formula, system, functional, remark, result
α-quartz silicon(IV) oxide, "pair made of Si-site B and Si-site P, net spin 1 μB at charge +1 and 0 μB at charge 0, in a metastable form at charge 0", r²SCAN, such values missed their lab check, "ħω_eff, charge state q = +1, along the +1/0 configuration coordinate 34 meV; E_rel (q = 0, from the q = +1 geometry) 0.88 eV; mean number of phonons emitted (Huang–Rhys factor) on relaxing in charge state 0 from the charge +1 geometry 17; ħω_eff, charge state q = 0, along the +1/0 configuration coordinate 39 meV; photoluminescence linewidth at 0 K for recombination of a conduction-band electron with the defect in charge state +1 0.61 eV"
m-zirconium(IV) oxide, "O-site Se, on the O site with 4 Zr neighbours at a mean 2.21 Å, net spin 1 μB at charge +5 and 0 μB at charge +4", r²SCAN, it has rearranged away from the named sites; one charge is never the lowest (negative U); an unsure charge correction; one charge would lose its carrier to a band; such values missed their lab check, "ħω_eff, charge state q = +5, along the +5/+4 configuration coordinate 30 meV; E_rel (q = +4, from the q = +5 geometry) 0.77 eV; mean number of phonons emitted (Huang–Rhys factor) on relaxing in charge state +4 from the charge +5 geometry 18; ħω_eff, charge state q = +4, along the +5/+4 configuration coordinate 34 meV; photoluminescence linewidth at 0 K for recombination of a conduction-band electron with the defect in charge state +5 0.49 eV"